DFT results

compound  system  theory  remark  result
Ti(NH2)F2* dissociation into TiF2* and NH2* on the N/Ti-terminated TiN(100) surface  -  optB88-vdW//rev-vdW-DF2  this method puts whole depositions too far uphill  reaction energy (each species adsorbed separately) 0.98 eV
OH-terminated amorphous SiO2 (4.1 OH nm⁻²)  isopropoxodimethylaluminium adsorbed on a full inhibitor layer of (dimethylamino)trimethylsilane (bound by SiMe3(NMe2) + H* → SiC3H9* + C2H7N; 2.8 per nm²), surface cell area 1.45 nm²  transition-state theory on r2SCAN+rVV10  not checked against measurements; one patch of a glass that a learned potential made; the slab has a lower form; with estimated vibrations  Arrhenius activation energy of molecular desorption (250 °C) 0.55 eV; log10 of the prefactor of molecular desorption in s⁻¹ (250 °C) 17.6; log10 of the rate constant of molecular desorption in s⁻¹ (150 °C) 11.0; log10 of the rate constant of molecular desorption in s⁻¹ (250 °C) 12.3; log10 of the rate constant of molecular desorption in s⁻¹ (350 °C) 13.1